crystal & theory & remark & thermochemical threshold at 0 K [eV] \\
\hline
the gas-phase ion-pair formation e⁻ + Zr(vinyl)(NMe2)3 → Zr(NMe2)3⁺ + C2H3⁻ + e⁻ & r2SCAN-D4//ωB97X-D3(BJ) & not checked against measurements & 7.99 \\